DFT results

| Crystal | Space group | System | Theory | Remark | Vertical PL energy, conduction band electron captured by the defect at q = 0 [eV] | Vertical absorption energy for exciting an electron from the defect at charge -1 to the conduction band [eV] |
|---|---|---|---|---|---|---|
| monoclinic HfO2 | P21/c | Ti on Hf's site, net spin 0 μB at charge 0 and 1 μB at charge -1 | HISS | such values missed their lab check | 1.51 | 3.77 |